Calculated properties

Compound  Symmetry  Functional  Remark  Calculated band gap on the k-point mesh, which may exceed the true gap (0 if below 0.1 eV) [eV]
AlW2VO8  #13  PBE+U  -  1.87
NiS2O5  C2/c  PBE+U  -  3.23
Cu2NiMn3O8  R-3m  r²SCAN  -  0.00
YCuV3O8  #156  PBE+U  -  0.85
BaCo2B2O6  #140  r²SCAN  -  1.32
Gd2CoNi2Si6  #10  PBE+U  -  0.00
CsYCrO4  Pbcm  PBE+U  -  0.86
Lu3CrPbO8  #63  r²SCAN  -  0.00
Li2Mn3TeO8  P63mc  r²SCAN  -  0.21
Cs3MnO3  #14  PBE+U  -  1.78
Mg8TbGdAu2  #65  PBE+U  4f levels left out  0.00
AgNiVF6  #150  PBE+U  -  1.95